Simulation summary

* (100)-oriented Y₆SiTe₃S₂ surface (C2/m, monoclinic), t_film = 10.0 Å: N12 vacuum work function 2.54 eV
* (001)-oriented IrPt₈ surface (I4/mmm, tetragonal), t_film = 5.8 Å: LDA vacuum work function 5.85 eV